With HSE06, we obtain for the (101) facet of tetragonal SrCuF$_4$ in I4/mcm (F-terminated, with Sr beneath, from the bulk band edges) an ionization energy of 7.51 eV. Calculations on the (102) facet of chalcopyrite AgInS$_2$ in I-42d (AgInS$_2$-terminated, with AgInS$_2$ beneath, from the bulk band edges) with r²SCAN yield an ionization energy of 5.92 eV. Calculations on the (010) surface of MgTi11O20 in Cm (ending in Ti2O2 over 2 O, from the bulk band edges) with HSE06 yield an ionization energy of 2.68 eV. With r²SCAN+U, we obtain for the (11-1) facet of monoclinic ZrVO$_4$ in P2/c (O-terminated, with 2 O beneath, from the bulk band edges) an ionization energy of 6.03 eV. Calculations on the (100) facet of monoclinic CdSbS$_2$Br in C2/m (Sb-terminated, with S beneath, from the bulk band edges) with r²SCAN yield an ionization energy of 5.60 eV. Calculations on the (110) facet of tetragonal AgCuIn$_2$S$_4$ in I-4 (CuInS$_2$-terminated, with S beneath, from the bulk band edges) with HSE06 yield an ionization energy of 6.07 eV. Calculations on the (010) facet of kieserite-type ZnSeO$_4$·H$_2$O (terminated by half a layer of Zn, with 2 O beneath, from the bulk band edges) with r²SCAN yield an ionization energy of 8.49 eV. With r²SCAN+rVV10, we obtain for the (011) facet of orthorhombic BaYCuSe$_3$ in Cmcm (Cu-terminated, with Se beneath, from the bulk band edges) an ionization energy of 5.27 eV. Calculations on the (01-12) facet of quartz-type GaAsO$_4$ (O-terminated, with O beneath, from the bulk band edges) with HSE06 yield an ionization energy of 9.60 eV. Calculations on the (001) facet of triclinic Te$_2$O$_3$F$_2$ in P-1 (F-terminated, with OF beneath, from the bulk band edges) with r²SCAN+rVV10 yield an ionization energy of 7.45 eV. With HSE06, we obtain for the (101) surface of Zr2Ni2InSb in I-42d (ending in ZrSb over Ni, from the bulk band edges) an ionization energy of 4.32 eV. With r²SCAN+U, we obtain for the (010) facet of wolframite-type NiMoO$_4$ (terminated by 2 O, with Ni beneath, from the bulk band edges) an ionization energy of 6.78 eV. Calculations on the (010) facet of monoclinic Tl$_4$S$_3$ in P2$_1$/c (terminated by half a layer of Tl, with S beneath, from the bulk band edges) with HSE06 yield an ionization energy of 4.73 eV. In the lab, BaSe (cubic, Fm-3m) shows an ionisation energy of 4.7 eV (298 K, photoelectric threshold). Calculations on the (110) surface of BaSe in Pm-3m (ending in BaSe over BaSe, from the bulk band edges) with HSE06 yield an ionization energy of 4.32 eV. Calculations on the (10-10) facet of hexagonal CaP in P-62m (Ca-terminated, with 2 P, Ca and Ca$_2$P$_2$ beneath, from the bulk band edges) with HSE06 yield an ionization energy of 3.37 eV. Calculations on the (011) facet of orthorhombic LiB$_{13}$C$_2$ in Imma (Li-terminated, with 2 B beneath, from the bulk band edges) with HSE06 yield an ionization energy of 5.93 eV. With HSE06, we obtain for the (01-12) surface of Ba4TiRu3O12 in R-3m (ending in BaO2 over O, from the bulk band edges) an ionization energy of 5.05 eV. With HSE06, we obtain for the (10-1) facet of monoclinic C$_{16}$H$_{10}$N$_4$O$_8$Zn$_2$ in P2$_1$/c (terminated by 2 O (out of H$_2$O$_4$), with half a layer of C, H$_2$O$_2$ (out of H$_2$O$_4$) and CN beneath, from the bulk band edges) an ionization energy of 6.71 eV. With HSE06, we obtain for the (0001) facet of trigonal Bi$_4$SnS$_7$ in P-3m1 (S-terminated, with Bi, S and Bi beneath, from the bulk band edges) an ionization energy of 6.32 eV. Calculations on the (001) facet of monoclinic Ti(CO$_3$)$_2$ in P2$_1$/c (terminated by half a layer of O, with C, 2 O, Ti, 2 O, C and 2 O beneath, from the bulk band edges) with HSE06 yield an ionization energy of 9.49 eV. Calculations on the (103) facet of orthorhombic MgNi$_2$O$_3$ in Immm (MgNi$_2$O$_3$-terminated, with MgNi$_2$O$_3$ beneath, from the bulk band edges) with HSE06 yield an ionization energy of 5.68 eV. With HSE06, we obtain for the (010) facet of monoclinic V$_3$O$_5$F$_3$ in Cc (F-terminated, with F and 2 O beneath, from the bulk band edges) an ionization energy of 8.36 eV. With r²SCAN, we obtain for the (31-1) facet of monoclinic MgGa$_2$F$_6$ in C2/c (terminated by half a layer of F, with F, half a layer of F and F beneath, from the bulk band edges) an ionization energy of 8.42 eV. Calculations on the (10-11) facet of rhombohedral LuNb$_6$Cl$_{18}$ in R-3 (Cl-terminated, with Lu beneath, from the bulk band edges) with HSE06 yield an ionization energy of 5.87 eV. With r²SCAN, we obtain for the (100) facet of cubic ThNiSn in F-43m (ThSn-terminated, with Ni beneath, from the bulk band edges) an ionization energy of 3.81 eV. Calculations on the (101) facet of trirutile Li$_2$TiF$_6$ (LiF-terminated, with F beneath, from the bulk band edges) with r²SCAN yield an ionization energy of 9.32 eV. With r²SCAN, we obtain for the (010) surface of Cu3VTe2Se2 in Cmm2 (ending in half a plane of Cu over Se, from the bulk band edges) an ionization energy of 4.36 eV. Calculations on the (20-21) surface of Ba2(NO3)(OH)3 in P-62m (ending in half a plane of OH over O, from the bulk band edges) with r²SCAN yield an ionization energy of 5.74 eV. With r²SCAN+rVV10, we obtain for the (010) facet of monoclinic Cs$_2$HgI$_4$ in P2$_1$/m (I-terminated, with Cs$_2$HgI$_2$ beneath, from the bulk band edges) an ionization energy of 6.01 eV. With HSE06, we obtain for the (001) surface of C4H16Ga2MnN4S4 in C2/c (ending in half a plane of S over 2 H, from the bulk band edges) an ionization energy of 6.63 eV. Calculations on the (110) facet of orthorhombic Cu$_2$Sc$_2$O$_5$ in Pna2$_1$ (CuO-terminated, with half a layer of Sc$_2$O$_2$ and ScO$_3$ beneath, from the bulk band edges) with r²SCAN yield an ionization energy of 4.77 eV. With HSE06, we obtain for the (100) facet of tetragonal NbVO$_4$ in I4$_1$md (O-terminated, with NbVO$_2$ beneath, from the bulk band edges) an ionization energy of 7.01 eV.